1. Rb3Ag2CdCl9 [P-3m1]: r²SCAN+rVV10 interband ε2 (3 eV) 0.04, interband ε2 (5 eV) 1.0
2. Ti4Fe [I4/m, tetragonal]: DFT (r2SCAN) site moments (Ti) 0.29 μB, site moments (Fe) -1.13 μB
3. SrCa2RhIn [P4/mmm]: DFT (r2SCAN) mean Bader basin volume (Sr) 29.2 Å³, mean Bader basin volume (Ca) 18.1 Å³, mean Bader basin volume (Rh) 40.1 Å³, mean Bader basin volume (In) 46.5 Å³
4. Ti3PtGa2 [P4/mmm, tetragonal]: DFT (r2SCAN) bulk modulus 146 GPa
5. SrLaAgS3 [Cmcm, orthorhombic]: r²SCAN+rVV10 (remark: elastically unstable) elastic constant (C11) 117 GPa, elastic constant (C12) 37.2 GPa, elastic constant (C13) 28.5 GPa, elastic constant (C22) 75.7 GPa, elastic constant (C23) 32.0 GPa, elastic constant (C33) 87.6 GPa
6. Y4NiAg3 [P4/mmm]: DFT (r2SCAN) mean Bader charge (Y) 1.56 e, mean Bader charge (Ni) -1.67 e, mean Bader charge (Ag) -1.52 e
7. V5O12 [P21/c]: r²SCAN+U shifted to the HSE06 gap refractive index at 589 nm (at 8° from c) 2.29, refractive index at 589 nm (along b) 2.77, refractive index at 589 nm (nearly perpendicular to the bc plane) 2.77
8. Pd12ZnAl3 [P4/mmm]: DFT (r2SCAN) states at the Fermi level 0.80 per eV per atom
9. Sb3Te2S8 [C2/m]: r²SCAN+rVV10 electrons per atom (filled shells, S 3p) 4.5, band centre from the Fermi level (filled shells, S 3p) -3.73 eV
10. ordered K1.5Na0.5TlBr3 [C2/m, monoclinic]: r²SCAN+rVV10 field gradient Vzz (Na) -0.041 ×10²¹ V/m², field gradient's asymmetry (Na) 0.16, quadrupole coupling size (Na) 0.102 MHz, highest NQR line (Na) 0.051 MHz, field gradient Vzz (Tl) 1.66 ×10²¹ V/m², field gradient's asymmetry (Tl) 0.08
11. Dy2Co(SO4)2(TeO3)2 [P-1]: r²SCAN+U net moment without 4f moments 3 μB per formula unit, magnetisation without 4f moments 0.12 T
12. Cs2KNpCl6 [R-3m, rhombohedral]: r²SCAN+rVV10 energy above hull 38 meV/atom, cohesive energy 3.93 eV/atom, density 3.50 g/cm³, formation energy with spin-orbit coupling -2.380 eV/atom
13. ordered FeGa0.5Al0.5 [I4/mmm, tetragonal]: DFT (r2SCAN) log moment slope with log volume 1.06, hydrostatic bulk modulus 123 GPa
14. La2CoIn [P4/mmm, tetragonal]: DFT (r2SCAN) volume 27.1 Å³ per atom
15. Rb2AgLuI6 [Fm-3m]: r²SCAN+rVV10 electron density of states mass 0.26 m_e, effective density of conduction states at 300 K 3.3e+18 per cm³, distance to the next conduction band 0.88 eV, hole mass 0.68 m_e, hole density of states mass 5.2 m_e, effective density of valence states at 300 K 3e+20 per cm³
16. C10H12N2O2 [P21, monoclinic]: hybrid DFT (HSE06) calculated least direct gap 3.09 eV, calculated band gap with spin-orbit coupling 3.07 eV